Computed values

Q: What does DFT (r2SCAN) give for Ba3Ge15Si8 in R3c?
A: The net magnetic moment μ is 0.00 μB/atom.

Task: estimate the DFT-PBEsol result for YSbO<sub>4</sub> in P2/c, #13.
Answer: net magnetic moment μ 0.00 μB/atom

Task: estimate the r2SCAN+rVV10 result for MoCl<sub>3</sub> in P6<sub>3</sub>/mcm, #193.
Answer: net magnetic moment μ 0.75 μB/atom

Task: estimate the DFT (r2SCAN) result for Li<sub>2</sub>Si<sub>2</sub>O<sub>5</sub> in P2/c, #13.
Answer: net magnetic moment μ 0.00 μB/atom